[HSE06@PBE] ordered Sn0.5Ge0.5Te (No. 8), (010)-oriented surface, 6.4 Å slab: calculated smallest direct gap = 0.834 eV
[rSCAN] zinc-blende GaAs (F-43m), (110) surface, 16.3 Å film: calculated smallest direct gap = 1.040 eV; vs lab value: bulk GaAs (sphalerite, F-43m): band gap 1.42 eV (298 K)